## one Cr atom adsorbed on a freestanding 1H-MoS$_{2}$ monolayer bearing one upper-surface V_S, at 6% biaxial tension, at the transition state for passing through
r2SCAN+rVV10 results
sheet distortion energy (E$_{dist}$): 1.51 eV

## one Re atom on a substrate-free 1T-ZrS$_{2}$ single layer with an isolated S vacancy in the upper atomic plane of S, at the transition state for passing through
r2SCAN+rVV10 results
sheet distortion energy (E$_{dist}$): 3.78 eV

## isolated Pb atom on substrate-free single-layer h-BN with a 21.8° misorientation tilt boundary of pentagons and heptagons having homonuclear N-N bonds, at the transition state for passing through
r2SCAN+rVV10 results
sheet distortion energy (E$_{dist}$): 10.08 eV

## one Cs atom on free-standing monolayer h-BN with a four-atom hole (one N and its three neighbours) whose 6 rim atoms each carry one H, at the transition state for passing through
r2SCAN+rVV10 results
sheet distortion energy (E$_{dist}$): 1.80 eV